Computed values

Compound & Case & Method & Remark & Result \\
\hline
amorphous InGaZnO4 of low density (5.24 g/cm³) & O atom (bonded to 1 In, 1 Ga and 2 Zn at 1.87 to 2.21 Å), defect-free, quenched sample 2 & r²SCAN with semicore states & such values missed their lab check; a learned potential made the glass & electric quadrupole coupling constant C_Q of the O-17 nucleus 3.27 MHz \\
amorphous In-Ga-Zn oxide (In:Ga:Zn = 2:1:1) & O atom (bonded to 2 In and 1 Zn at 1.95 to 2.13 Å), defect-free, quenched sample 7 & r2SCAN & such values missed their lab check; a learned potential made the glass & electric quadrupole coupling constant C_Q of the O-17 nucleus -2.57 MHz; asymmetry parameter η of the electric field gradient tensor 0.85 \\
amorphous In-Ga-Zn oxide (In:Ga:Zn = 1:1:2) & O atom (bonded to 3 In and 1 Zn; 2.99 Å from the defect) at an O vacancy holding one H (charge +1; as H on metal; the missing O was bonded to 3 In and 1 Zn; nearest metals Zn at 1.9 Å, In at 2.2 Å, In at 2.3 Å, In at 2.7 Å and Zn at 3.6 Å) & LAK on r²SCAN geometries & such values missed their lab check; a learned potential made the glass; includes a lasting rearrangement of the glass & electric quadrupole coupling constant C_Q of the O-17 nucleus -1.99 MHz \\